Computed values

Task: estimate the PBE+D3(BJ)+U result for a sheet of ZnSn3O4 (space group I4mm) (2-layer-thick film).
Answer: calculated minimum direct band gap 1.989 eV

Q: What does GGA-PBE give for the (1 0 0) CoAuSi2 surface (space group Pmn21) (t_film = 10.5 Å)?
A: The surface formation energy is 1.3 J/m^2.

Task: estimate the GGA-PBEsol result for a neutral Mo-on-As antisite (next to 2 Hf and 4 Mo) in HfMoAs2 (space group Imm2) (supercell size: 36 atoms, reference: pure elements).
Answer: defect formation energy 3.1 eV

Task: estimate the GGA-PBE result for a (100) film of Ag3Sn (about 7 Å thick).
Answer: E_vac − EF 4.3 eV

Task: estimate the PBE+D3(BJ) result for a neutral Se-on-Te antisite in In2TeSe (space group R3m) (28-atom cell, from the pure elements).
Answer: defect formation energy -0.5 eV

Task: estimate the HSE06@PBE result for the (110) surface of GaAlN2 (space group P4/mmm) (10.4 Å film).
Answer: calculated minimum direct band gap 2.559 eV

Q: What does PET-OMat-S (machine-learned potential) give for Si substituting for Ga (site 2 of 5) in Ga5Al3N8 (space group P3m1) (1 in 15)?
A: The substitutional energy is -1.0 eV.

Q: What does r2SCAN+rVV10 give for the (1 0 0) CaPd2P2 surface (space group I4/mmm) (t_film = 8.2 Å)?
A: The E_vac − EF is 4.2 eV.

Q: What does GGA-PBE give for the (1 0 0) ordered PdGe0.5Si0.5 surface (space group Pmn21) (t_film = 5.2 Å)?
A: The E_vac − EF is 4.5 eV.

Q: What does GGA-PBEsol give for ordered LiTa0.5Nb0.5O3 (space group R3)?
A: The maximum zone-centre phonon frequency ω_max of the modelled cell is 894.7 cm^-1.

Task: estimate the PET-OMat-S (machine-learned potential) result for neutral H at an interstitial site in rutile IrO2 (Ir-rich limit, 24-atom supercell).
Answer: defect formation energy 0.2 eV

Q: What does LDA give for CoRu (space group R-3m)?
A: The net spin moment is 0.0 μB per atom.

Task: estimate the vdW-DF-cx result for a (100) film of TiCu (~8 Å thick, outermost Cu replaced by Al).
Answer: E_vac − EF 3.5 eV

Q: What does optB88-vdW give for the (1 0 0) ordered PtGe0.5Si0.5 surface (space group Pmn21) (t_film = 5.5 Å)?
A: The density of states within about 0.2 eV of the Fermi energy is 0.463 states/eV per atom.

Q: What does GGA-PBE give for the (1 1 0) MoB surface (space group I41/amd) (t_film = 6.6 Å)?
A: The density of states within about 0.4 eV of the Fermi energy is 0.499 states/eV per atom.

Task: estimate the LAK result for a sheet of InGaSSe (remark: doubtful).
Answer: electron affinity 3.9 eV